- Sr3In(BO3)3 (R-3): r2SCAN meta-GGA ratio of bulk modulus to shear modulus 1.92, longitudinal elastic wave velocity (vl) 5.70 km s⁻¹, transverse elastic wave velocity vt 3.16 km s⁻¹, vm 3.52 km s⁻¹, θD 454 K, κL,min 1.3 W/mK
- CoNiIrGa (F-43m): r2SCAN meta-GGA (remark: metallic, and in good metals electrons carry most of the heat) ratio of bulk modulus to shear modulus 4.06, longitudinal elastic wave velocity (vl) 4.72 km s⁻¹, transverse elastic wave velocity vt 2.03 km s⁻¹, vm 2.30 km s⁻¹, θD 295 K, κL,min 0.91 W/mK
- NbNi2Te2Se (P21/m): r2SCAN+rVV10 (remark: metallic, and in good metals electrons carry most of the heat) ratio of bulk modulus to shear modulus 1.84, longitudinal elastic wave velocity (vl) 3.06 km s⁻¹, transverse elastic wave velocity vt 1.72 km s⁻¹, vm 1.91 km s⁻¹, θD 205 K, κL,min 0.47 W/mK
- SrMg8Ag4 (I4/mmm): r2SCAN meta-GGA (remark: metallic, and in good metals electrons carry most of the heat) ratio of bulk modulus to shear modulus 2.54, longitudinal elastic wave velocity (vl) 4.26 km s⁻¹, transverse elastic wave velocity vt 2.16 km s⁻¹, vm 2.43 km s⁻¹, θD 260 K, κL,min 0.62 W/mK
- SrIrGa (P4/nmm): r2SCAN meta-GGA (remark: metallic, and in good metals electrons carry most of the heat) ratio of bulk modulus to shear modulus 1.34, longitudinal elastic wave velocity (vl) 3.33 km s⁻¹, transverse elastic wave velocity vt 2.04 km s⁻¹, vm 2.25 km s⁻¹, θD 233 K, κL,min 0.50 W/mK
- Ac2SiCl2 (P-3m1): r2SCAN+rVV10 ratio of bulk modulus to shear modulus 1.96, longitudinal elastic wave velocity (vl) 3.82 km s⁻¹, transverse elastic wave velocity vt 2.11 km s⁻¹, vm 2.35 km s⁻¹, θD 222 K, κL,min 0.45 W/mK
- GdYCu2O4 (P-3m1): r2SCAN meta-GGA ratio of bulk modulus to shear modulus 3.67, longitudinal elastic wave velocity (vl) 5.42 km s⁻¹, transverse elastic wave velocity vt 2.42 km s⁻¹, vm 2.74 km s⁻¹, θD 325 K, κL,min 0.91 W/mK
- K3AgS2 (R-3c): r2SCAN+rVV10 ratio of bulk modulus to shear modulus 2.47, longitudinal elastic wave velocity (vl) 3.71 km s⁻¹, transverse elastic wave velocity vt 1.90 km s⁻¹, vm 2.13 km s⁻¹, θD 202 K, κL,min 0.42 W/mK
- C8H17BrN2 (P21): r2SCAN+rVV10 ratio of bulk modulus to shear modulus 2.84, longitudinal elastic wave velocity (vl) 3.49 km s⁻¹, transverse elastic wave velocity vt 1.71 km s⁻¹, vm 1.92 km s⁻¹, θD 282 K, κL,min 0.94 W/mK
- CaP3O9 (C2221): r2SCAN meta-GGA ratio of bulk modulus to shear modulus 2.09, longitudinal elastic wave velocity (vl) 5.67 km s⁻¹, transverse elastic wave velocity vt 3.06 km s⁻¹, vm 3.42 km s⁻¹, θD 429 K, κL,min 1.2 W/mK
- Mg2NiO3 (C2/m): r2SCAN+U ratio of bulk modulus to shear modulus 1.44, longitudinal elastic wave velocity (vl) 8.66 km s⁻¹, transverse elastic wave velocity vt 5.21 km s⁻¹, vm 5.76 km s⁻¹, θD 817 K, κL,min 2.4 W/mK
- CaZn2Al6 (P4/mmm): r2SCAN meta-GGA (remark: metallic, and in good metals electrons carry most of the heat) ratio of bulk modulus to shear modulus 2.19, longitudinal elastic wave velocity (vl) 5.96 km s⁻¹, transverse elastic wave velocity vt 3.18 km s⁻¹, vm 3.55 km s⁻¹, θD 405 K, κL,min 1.0 W/mK
- C3H4N4Na2O7 (C2/c): r2SCAN+rVV10 ratio of bulk modulus to shear modulus 2.69, longitudinal elastic wave velocity (vl) 4.71 km s⁻¹, transverse elastic wave velocity vt 2.35 km s⁻¹, vm 2.64 km s⁻¹, θD 361 K, κL,min 1.1 W/mK
- SrCdBi2 (I4/mmm): r2SCAN+rVV10 (remark: metallic, and in good metals electrons carry most of the heat) ratio of bulk modulus to shear modulus 1.57, longitudinal elastic wave velocity (vl) 2.90 km s⁻¹, transverse elastic wave velocity vt 1.70 km s⁻¹, vm 1.88 km s⁻¹, θD 179 K, κL,min 0.36 W/mK
- Sr4ZrN4 (P-1): r2SCAN meta-GGA ratio of bulk modulus to shear modulus 2.41, longitudinal elastic wave velocity (vl) 4.95 km s⁻¹, transverse elastic wave velocity vt 2.56 km s⁻¹, vm 2.86 km s⁻¹, θD 315 K, κL,min 0.77 W/mK
- BaCr5Se8 (C2/m): r2SCAN meta-GGA (remark: metallic, and in good metals electrons carry most of the heat) ratio of bulk modulus to shear modulus 1.91, longitudinal elastic wave velocity (vl) 4.32 km s⁻¹, transverse elastic wave velocity vt 2.40 km s⁻¹, vm 2.67 km s⁻¹, θD 285 K, κL,min 0.65 W/mK